Computed values

Q: What does r2SCAN give for ScPdGa (Pnma)?
A: The phonon energy at which the cumulative resistivity at 77 K reaches 50% of its total is 5.6 meV.

Task: estimate the PBEsol + spin-orbit coupling result for tetragonal Au₂AgCu (P4/mmm).
Answer: phonon energy at which the cumulative resistivity at 77 K reaches 50% of its total 9.9 meV

Q: What does r2SCAN give for Mg3Pd4Zn (I4/mmm)?
A: The phonon energy at which the cumulative resistivity at 77 K reaches 50% of its total is 12 meV.

Q: What does r2SCAN give for hexagonal Ti₅Si₃C (P6₃/mcm)?
A: The phonon energy at which the cumulative resistivity at 77 K reaches 50% of its total is 12 meV.

Task: estimate the PBEsol + spin-orbit coupling result for alpha-PdBi2 (C2/m).
Answer: phonon energy at which the cumulative resistivity at 77 K reaches 50% of its total 7.2 meV

Task: estimate the r2SCAN result for KCu4Se3 (P4/mmm).
Answer: phonon energy at which the cumulative resistivity at 77 K reaches 50% of its total 5.0 meV

Task: estimate the r2SCAN result for trigonal Ni₂ScLaSi₂ (P3̄m1).
Answer: phonon energy at which the cumulative resistivity at 77 K reaches 50% of its total 12 meV

Task: estimate the r2SCAN result for orthorhombic GaNiEr (Pnma).
Answer: phonon energy at which the cumulative resistivity at 77 K reaches 50% of its total 9.4 meV

Q: What does r2SCAN give for cubic Al₂CoTa₃C (Fd3̄m)?
A: The phonon energy at which the cumulative resistivity at 77 K reaches 50% of its total is 15 meV.

Q: What does r2SCAN give for cubic InCu₄Ca (F4̄3m)?
A: The phonon energy at which the cumulative resistivity at 77 K reaches 50% of its total is 13 meV.

Task: estimate the r2SCAN result for YPd2Si2 (I4/mmm).
Answer: phonon energy at which the cumulative resistivity at 77 K reaches 50% of its total 13 meV

Q: What does r2SCAN give for Heusler GaTiRu₂ (Fm3̄m)?
A: The phonon energy at which the cumulative resistivity at 77 K reaches 50% of its total is 18 meV.

Task: estimate the r2SCAN result for orthorhombic InNi₂La (Pmma).
Answer: phonon energy at which the cumulative resistivity at 77 K reaches 50% of its total 9.5 meV

Task: estimate the r2SCAN result for eta-carbide Ni₆W₆C.
Answer: phonon energy at which the cumulative resistivity at 77 K reaches 50% of its total 16 meV

Task: estimate the PBEsol + spin-orbit coupling result for monoclinic ordered W₀.₂₅Mo₀.₇₅ (P2/m).
Answer: phonon energy at which the cumulative resistivity at 77 K reaches 50% of its total 22 meV

Task: estimate the r2SCAN result for orthorhombic Al₂Ba₃Si₂ (Immm).
Answer: phonon energy at which the cumulative resistivity at 77 K reaches 50% of its total 11 meV

Q: What does PBEsol + spin-orbit coupling give for Pt6CuGa (Fm-3m)?
A: The phonon energy at which the cumulative resistivity at 77 K reaches 50% of its total is 10 meV.

Q: What does r2SCAN give for hexagonal PtBa (P6₃/mmc)?
A: The phonon energy at which the cumulative resistivity at 77 K reaches 50% of its total is 7.2 meV.

Q: What does PBEsol give for orthorhombic Ti₂S (Pnnm)?
A: The phonon energy at which the cumulative resistivity at 77 K reaches 50% of its total is 22 meV.

Q: What does PBEsol + spin-orbit coupling give for tetragonal PdHf₂Sb₃ (P4̄m2)?
A: The phonon energy at which the cumulative resistivity at 77 K reaches 50% of its total is 10 meV.

Q: What does r2SCAN give for tetragonal CuZr₄P (P4/mcc)?
A: The phonon energy at which the cumulative resistivity at 77 K reaches 50% of its total is 15 meV.

Task: estimate the r2SCAN result for HfVSi (P4/nmm).
Answer: phonon energy at which the cumulative resistivity at 77 K reaches 50% of its total 17 meV

Task: estimate the PBEsol + spin-orbit coupling result for cubic TaGe (P2₁3).
Answer: phonon energy at which the cumulative resistivity at 77 K reaches 50% of its total 14 meV

Task: estimate the r2SCAN result for tetragonal Ga₂Nb₃ (P4/mbm).
Answer: phonon energy at which the cumulative resistivity at 77 K reaches 50% of its total 16 meV